Simulation summary

crystal & symmetry & theory & G-modulus [GPa] & Young's modulus [GPa] \\
\hline
AlCoMnO₄ & Imma & r2SCAN+U & 73 & 194 \\
Co₃Fe₄Ni & P2/m & r²SCAN & 101 & 259 \\
As₄Ba₃Hg₂Mn₄ & P3̄m1 & r²SCAN & 25 & 64 \\
O₃ScY & Ibca & r2SCAN+rVV10 & 74 & 192 \\